{"compound": "gaseous ZnBr", "system": "name: zinc monobromide", "method": "ωB97M-V//ωB97X-D3(BJ)", "Zn 4s AO contribution to the ionized MO (vertical ionization) [%]": 61, "Br 4p AO contribution to the ionized MO (vertical ionization) [%]": 28, "weight of the vertical-ionisation hole orbital outside the span of the occupied free-atom shells [%]": 10, "r.m.s. radius of the orbital that loses an electron on vertical ionisation [Å]": 1.9}
{"compound": "gaseous Zn(EtCp)", "system": "name: (ethylcyclopentadienyl)zinc", "method": "ωB97M-V//ωB97X-D3(BJ)", "Zn 4s AO contribution to the ionized MO (vertical ionization) [%]": 82, "C 2p AO contribution to the ionized MO (vertical ionization) [%]": 9, "weight of the vertical-ionisation hole orbital outside the span of the occupied free-atom shells [%]": 7, "r.m.s. radius of the orbital that loses an electron on vertical ionisation [Å]": 1.8}
{"compound": "gaseous Zn(dmae)", "system": "name: (2-dimethylaminoethoxo)zinc", "method": "ωB97M-V//ωB97X-D3(BJ)", "Zn 4s AO contribution to the ionized MO (vertical ionization) [%]": 62, "O 2p AO contribution to the ionized MO (vertical ionization) [%]": 10, "N 2p AO contribution to the ionized MO (vertical ionization) [%]": 6, "weight of the vertical-ionisation hole orbital outside the span of the occupied free-atom shells [%]": 14, "r.m.s. radius of the orbital that loses an electron on vertical ionisation [Å]": 1.9}
{"compound": "gaseous ZnPh", "system": "name: phenylzinc", "method": "ωB97M-V//ωB97X-D3(BJ)", "Zn 4s AO contribution to the ionized MO (vertical ionization) [%]": 51, "C 2p AO contribution to the ionized MO (vertical ionization) [%]": 25, "C 2s AO contribution to the ionized MO (vertical ionization) [%]": 9, "weight of the vertical-ionisation hole orbital outside the span of the occupied free-atom shells [%]": 14, "r.m.s. radius of the orbital that loses an electron on vertical ionisation [Å]": 1.9}
{"compound": "gaseous ZnF", "system": "name: zinc monofluoride", "method": "ωB97M-V//ωB97X-D3(BJ)", "Zn 4s AO contribution to the ionized MO (vertical ionization) [%]": 74, "F 2p AO contribution to the ionized MO (vertical ionization) [%]": 13, "weight of the vertical-ionisation hole orbital outside the span of the occupied free-atom shells [%]": 12, "r.m.s. radius of the orbital that loses an electron on vertical ionisation [Å]": 1.6}